Computed values

When Nb₄CoNi (P4/mcc, no. 124) is calculated with DFT (r2SCAN), the mean interband ε2 from 800 to 2500 nm is 63.
When NbCrB (Pnma, no. 62) is calculated with DFT (r2SCAN), the mean interband ε2 from 800 to 2500 nm is 43.
We ran DFT (r2SCAN) on TiNb₃C₄ (Cmmm, no. 65) and found that its mean interband ε2 from 800 to 2500 nm is 11.
When LaRhIrP2 (P4/nmm) is calculated with DFT (r2SCAN), the mean interband ε2 from 800 to 2500 nm is 26.
When Sc2RhIrIn4 (Amm2) is calculated with DFT (r2SCAN), the mean interband ε2 from 800 to 2500 nm is 23.
When NbNi₄Al (C2/m, no. 12) is calculated with DFT (r2SCAN), the mean interband ε2 from 800 to 2500 nm is 31.
We ran r2SCAN+rVV10 on CsTl₅Bi₂ (Immm, no. 71) and found that its mean interband ε2 from 800 to 2500 nm is 25.
When Pd₈CuTe₂ (Immm, no. 71) is calculated with DFT (r2SCAN), the mean interband ε2 from 800 to 2500 nm is 48.
We ran DFT (r2SCAN) on BaMg₂AgSi (I4mm, no. 107) and found that its mean interband ε2 from 800 to 2500 nm is 13.
When Am₂O₂Se (P3̄m1, no. 164) is calculated with DFT (r2SCAN), the mean interband ε2 from 800 to 2500 nm is 8.2.
We ran DFT (r2SCAN) on Zr₅Si₃ (I4/mcm, no. 140) and found that its mean interband ε2 from 800 to 2500 nm is 39.
When Ti4GaAsN2 (P-6m2) is calculated with DFT (r2SCAN), the mean interband ε2 from 800 to 2500 nm is 40.
When CaScTiIr₂ (I4̄m2, no. 119) is calculated with DFT (r2SCAN), the mean interband ε2 from 800 to 2500 nm is 23.
When CsYbAlTe₃ (Cmcm, no. 63) is calculated with r2SCAN+rVV10, the mean interband ε2 from 800 to 2500 nm is 1.4.
We ran DFT (r2SCAN) on V₃B₄ (Immm, no. 71) and found that its mean interband ε2 from 800 to 2500 nm is 29.
We ran r2SCAN+rVV10 on Ba₂AuSe (Cmcm, no. 63) and found that its mean interband ε2 from 800 to 2500 nm is 5.4.